Calculated properties

compound & case & method & remark & shift of the vacuum level from the unmodified surface (against the potential deep in the slab) [eV] \\
\hline
initially bare InP(110) surface at HF coverage of 6.1 nm⁻² & in-plane supercell area: 1.47 nm2 & r2SCAN+rVV10 & this method missed its lab check on level shifts & 0.43 \\